DFT results

At the PBEsol on rescaled r2SCAN geometries level, interstitial H paired with F substituting for Cu in copper [#225] (108-atom host supercell, defects separated by 2.09 Å, no host atom adjacent to both, 3 copper atoms next to the hydrogen) (remark: not checked against measurements) shows an Eb (positive if bound) of 0.029 eV.

According to r2SCAN+rVV10, K single atom + 2 V_Se (adjacent, both top layer) in free-standing 1H-WSe2 monolayer (remark: this method missed its lab check) has a maximum binding energy over all sites, relative to the free atom (positive = bound) of 2.51 eV, a ΔETS for atom permeation, referenced to the gas-phase atom of 5.55 eV, an energy of the K atom at its global minimum site, bulk K as reference of -1.59 eV, a formation energy of the pass-through transition state, referenced to bulk K of 6.47 eV, a ΔE at the most stable site, relative to an adatom on the defect-free sheet of -1.30 eV and a transition-state energy for passing through the sheet, relative to an adatom on the pristine sheet of 6.77 eV.

According to DFT (r2SCAN), a pair of O atoms occupying interstitial sites in aluminium [#225] (supercell with 108 lattice sites) (remark: not checked against measurements) has an Eb of the most stable configuration found (Eb > 0 for attraction) of 0.322 eV.

According to rev-vdW-DF2 on r2SCAN+rVV10 geometries, one Na atom on free-standing 1L 1H-MoS2 with a 21.8°-misoriented 5-7 tilt boundary with Mo-Mo bonds (remark: the same calculation in r2SCAN+rVV10 missed its lab check) has a maximum binding energy over all sites, relative to the free atom (positive = bound) of 2.57 eV, a ΔETS for atom permeation, referenced to the gas-phase atom of 2.14 eV, a ΔE at the most stable site, relative to an adatom on the defect-free sheet of -1.39 eV and a transition-state energy for passing through the sheet, relative to an adatom on the pristine sheet of 3.32 eV.

At the r2SCAN+rVV10 level, single Ga atom on freestanding monolayer h-BN with a tetravacancy (one B and its three nearest neighbours missing) (remark: this method missed its lab check) shows a maximum binding energy over all sites, relative to the free atom (positive = bound) of 1.25 eV, an energy of the Ga atom at its global minimum site, bulk Ga as reference of 1.78 eV and a ΔE at the most stable site, relative to an adatom on the defect-free sheet of -0.93 eV.